(11-20) ordered AlAs0.5Sb0.5 surface in R3m, t_film = 12.6 Å
functional: optB88-vdW
VBM depth below vacuum: 5.2 eV

In8Se4Te3S, sheet
functional: DFT-PBE
remark: doubtful
VBM depth below vacuum: 5.6 eV

NbC, slab model of the (001) surface, around 11 angstroms thick, outermost niobium swapped out for titanium
functional: DFT-r2SCAN
average DOS within approximately ±0.2 eV of the Fermi level: 0.386 states/eV per atom

(100) AgAuSn surface in I4mm, t_film = 5.5 Å
functional: DFT-PBEsol
average distance from each atom to its closest neighbor: 2.820 Å
film thickness measured between the outermost atomic centers: 3.592 Å
separation of the closest pair of atoms: 2.754 Å